Simulation summary

DFT (PBE) run on Cd₃SSeTe (P3m1), neutral Cd self-interstitial, 36-atom cell, μ_i = μ_i(pure element) finished: formation energy = 1.38 eV
DFT (PBE) run on ordered Li₃OCl₀.₅Br₀.₅ (P4/mmm), neutral O vacancy, 30-atom cell, μ_i = μ_i(pure element) finished: formation energy = 6.55 eV
DFT (PBE) run on W₂MoCrN₄ (Cm), neutral N vacancy (next to 3 Cr and 3 W), 24-atom cell, μ_i = μ_i(pure element) (remark: doubtful: it includes the strain energy of another functional's geometry) finished: formation energy = 1.07 eV
MACE-MPA-0 (machine-learned potential) run on ordered In₀.₅Al₀.₅As₀.₂₅Sb₀.₇₅ (Pmm2), neutral As antisite on the Sb site (site 1 of 2), 32-atom cell, μ_i = μ_i(pure element) finished: formation energy = -0.32 eV